formula; space group; case; theory; volume per atom [Å^3/atom]
orthorhombic Pb₂ZrTiO₆; Pmm2, orthorhombic; +2.4% (010) biaxial strain; AM05+U; 14.1
tetragonal Ga₂Al₃P₅; I4̄m2, tetragonal; -; GFN1-xTB (tight binding); 21.8